First-principles data

| compound | space group | functional | result | observed |
|---|---|---|---|---|
| Sc2O3 | No. 167 | HSE06, of the electrons alone, at long wavelengths | refractive index (RI) 2.011; optical anisotropy Δn 0.058 | Sc2O3 (Ia-3): refractive index 1.88 (at 550 nm) |
| tetragonal LiBO2 | - | r2SCAN | density 2.89 g cm⁻³; energy relative to competing phases -17 meV atom⁻¹; E_coh per atom 5.89 eV atom⁻¹ | LiBO2 (P21/c): density 2.18 g/cm³ |